Within transition-state theory on HSE06-D3(BJ)//r2SCAN+rVV10 with a ωB97M-V cluster correction, the etch step Cl2(g) → Cl (held as an anion, near the surface but with no covalent bond to it) + Cl (on its neighbour Si and a further Si), with the surface's Si-Si parted (the first reaction of Cl2 near the Si-Si back bond of (*Si)3SiCl) on Si(111) capped by a monolayer of Cl, one on each topmost Si (1.15 nm² supercell) (remark: r2SCAN+rVV10 missed its lab check on barriers; another bond may react more easily) is found to have a log10 of the rate per empty site in s⁻¹ for gas-phase reactant at 1 Torr crossing the barrier at 25 °C of -30.8, a log10 of the rate per empty site in s⁻¹ for gas-phase reactant at 1 Torr crossing the barrier at 250 °C of -16.5, a log10 of the rate per empty site in s⁻¹ for gas-phase reactant at 1 Torr crossing the barrier at 600 °C of -8.7 and a base-10 logarithm of the forward rate constant in s⁻¹ at 25 °C, with the adsorbed state as the initial state of -23.2.
Within transition-state theory on RPBE//r2SCAN+rVV10, the etch step (*O)2SiF2 + HBr(g) → (*O)SiBrF2 + *OH (HBr breaking the Si-O back bond) on low-quartz SiO2 (0001) surface covered with geminal silanols at 9.7 OH groups per nm² (cell area 1.44 nm²) (remark: r2SCAN+rVV10 missed its lab check on barriers) is found to have a log10 reaction rate (s⁻¹ per free site, from gas, 1 Torr, 25 °C) of -30.8, a log10 reaction rate (s⁻¹ per free site, from gas, 1 Torr, 250 °C) of -16.9 and a log10 reaction rate (s⁻¹ per free site, from gas, 1 Torr, 600 °C) of -9.4.